Simulation summary

According to PET-OMAD-S (machine-learned potential), ordered Si0.5Ge2.5N4 in Pm (+0.75% uniaxial strain along [001]) has a mean atomic volume of 12.1 Å³/atom.
At the SevenNet-l3i5 (machine-learned potential) level, Fe5B2Si in I4/mcm shows a mean atomic volume of 9.8 Å³/atom.